First-principles data

| compound | case | theory | remark | C_Q(¹⁷O) [MHz] | EFG asymmetry parameter η |
|---|---|---|---|---|---|
| a-InGaZnO4 | O atom (bonded to 2 In, 1 Ga and 1 Zn; to 1 In, 1 Ga and 1 Zn without the defect; 3.64 Å from the defect) at an O vacancy holding one H (charge -1; as H on metal; the missing O was bonded to 1 In, 1 Ga and 2 Zn; nearest metals Ga at 1.7 Å, Zn at 2.0 Å, Zn at 2.4 Å, In at 3.1 Å and Ga at 3.2 Å) | r2SCAN | such values missed their lab check; a learned potential made the glass; it may ionize in a larger cell; metals trap two of the electrons, and in HSE06 such forms are almost never as stable as charge +1 | 2.90 | 0.81 |